Zr2Ga (P63/mmc) by DFT (r2SCAN) => degree of current spin polarization (negative when minority-spin dominated) 0.0 %, smallest principal plasma frequency 3.25 eV, ħω_p (largest principal component) 5.40 eV, ρ0λ 11.8 10⁻¹⁶ Ω m², product of bulk resistivity and mean free path along the most favourable axis 7.4 10⁻¹⁶ Ω m², resistivity–mean free path product along the least favorable axis 16.9 10⁻¹⁶ Ω m²
Th6Pd5Au3 (R3) by DFT-PBE => degree of current spin polarization (negative when minority-spin dominated) 0.0 %
HfB12 (Fm-3m) by DFT (r2SCAN) => degree of current spin polarization (negative when minority-spin dominated) 0.0 %, smallest principal plasma frequency 6.79 eV, ħω_p (largest principal component) 6.79 eV, ρ0λ 13.0 10⁻¹⁶ Ω m², product of bulk resistivity and mean free path along the most favourable axis 13.0 10⁻¹⁶ Ω m², resistivity–mean free path product along the least favorable axis 13.0 10⁻¹⁶ Ω m²
CsTa3Te3 (P21/m) by r²SCAN+rVV10 => degree of current spin polarization (negative when minority-spin dominated) 0.0 %, square root of the Fermi-surface average of v_F² 3.19 10⁵ m/s, smallest principal plasma frequency 0.78 eV, ρ0λ 42.1 10⁻¹⁶ Ω m², product of bulk resistivity and mean free path along the most favourable axis 17.4 10⁻¹⁶ Ω m², resistivity–mean free path product along the least favorable axis 155.2 10⁻¹⁶ Ω m²